Calculated properties

HSE06 with spin-orbit coupling where it matters, averaged at 300 K, over all directions run on Ge31 Si1 [P3m1, #156], carriers: holes finished: mean hole mass in HSE06 = 0.39 mₑ
HSE06 with spin-orbit coupling where it matters, averaged at 300 K, over all directions run on As5 Br1 Sr8 [I-4, #82] finished: mean hole mass in HSE06 = 0.72 mₑ
HSE06 with spin-orbit coupling where it matters, averaged at 300 K run on hexagonal ZIS [P-3m1, #164] finished: mean hole mass in HSE06 = 3.39 mₑ
HSE06 with spin-orbit coupling where it matters, averaged at 300 K, over all directions run on GeS2 (germanium(IV) sulfide) [P4_2/nmc, #137], carriers: holes finished: mean hole mass in HSE06 = 1.55 mₑ
HSE06 with spin-orbit coupling where it matters, averaged at 300 K run on CuZn2InS4 [I-4], carriers: holes finished: mean hole mass in HSE06 = 1.04 mₑ
HSE06 with spin-orbit coupling where it matters, averaged at 300 K, over all directions run on C4 Si4 Zn1 [P-3m1, #164], carriers: holes finished: mean hole mass in HSE06 = 0.42 mₑ
HSE06 with spin-orbit coupling where it matters, averaged at 300 K, over all directions run on ordered Ge0.5Si0.5As [R3m, #160] finished: mean hole mass in HSE06 = 0.26 mₑ
HSE06 with spin-orbit coupling where it matters, averaged at 300 K run on Cs1 K1 S1 [F-43m, #216] finished: mean hole mass in HSE06 = 2.21 mₑ
HSE06 with spin-orbit coupling where it matters, averaged at 300 K, over all directions run on F2 Fe1 O1 Tl1 [P4/mmm, #123], carriers: holes (remark: without spin-orbit coupling) finished: mean hole mass in HSE06 = 1.18 mₑ
HSE06 with spin-orbit coupling where it matters, averaged at 300 K, over all directions run on Rh2O3 (rhodium sesquioxide) [Pbcn, #60], carriers: holes finished: mean hole mass in HSE06 = 2.93 mₑ